[DFT-LDA] NaMnSb (No. 129), (100) face, 10.8 Å film (remark: not the ground state): average DOS within approximately ±0.2 eV of the Fermi level = 0.780 states/eV per atom, spin polarization near E_F = -15.83 %, largest on-site spin moment = 3.709 μB
[r²SCAN] TiVO4 (No. 65), (100) face, 6.4 Å film (remark: doubtful: it includes the strain energy of another functional's geometry): specific surface energy = 0.30 J/m^2
[DFT-LDA] Ge3SiO8 (R-3), Sb substituting for Ge, 1 in 6 (remark: doubtful): net spin magnetic moment per cell = 0.191 μB, largest on-site spin moment = 0.053 μB
[GGA-PBEsol] rocksalt ScN (No. 225), (001) face, 6.8 Å film: conduction band minimum below the vacuum level = 3.47 eV
[MACE-MPA-0 (machine-learned potential)] Y3SiN4Br (No. 215), Sc incorporated on the Y sublattice (ScY), 1 in 12: substitution energy = 0.40 eV
[PET-OMat-S (machine-learned potential)] MoReNi4 (No. 12) (remark: without LO-TO splitting): highest optical phonon frequency at Γ = 274 cm-1
[DFT-LDA] ordered GaP0.4As0.6 (No. 8), neutral P vacancy (VP), 30-atom cell, from the pure elements (remark: doubtful: it includes the strain energy of another functional's geometry): ΔE_f = 3.44 eV
[r²SCAN] HfSc3N4 (Pm-3m): v_t (polycrystal) = 5.236 km/s, Debye characteristic temperature from elastic data = 764.5 K
[r²SCAN] Mg2Ge2C2SeS (Fmm2): ΔH_f = -0.10 eV atom⁻¹
[GGA-PBEsol] AlWMo (No. 107), (100) face, 6.5 Å film: average DOS within approximately ±0.2 eV of the Fermi level = 0.806 states/eV per atom
[GGA-PBEsol] beta-W, (111) face, 5.5 Å film: average DOS within approximately ±0.2 eV of the Fermi level = 1.063 states/eV per atom
[DFT-LDA] ordered Ge0.25Si0.75O2 (No. 12), neutral native O interstitial (O_i), 36-atom cell: largest displacement of a host atom = 0.836 Å
[optB88-vdW] CoNiGeSi (No. 11), (001) face, 11.9 Å film: average DOS within approximately ±0.2 eV of the Fermi level = 0.626 states/eV per atom
[r²SCAN] ordered Sn0.1Ge0.6Si0.3 (No. 160), Bi incorporated on the Ge sublattice (BiGe) (site 3 of 6), 1 in 18: average DOS within approximately ±0.4 eV of the Fermi level = 0.145 states/eV per atom
[DFT-LDA] CuPt-ordered InGaP2 (R3m): cell volume per atom = 22.3 Å³ per atom
[GGA-PBEsol] Ta2Ga3 (No. 83): min. optical phonon freq. at Γ (imag. as negative) = 89.55 cm-1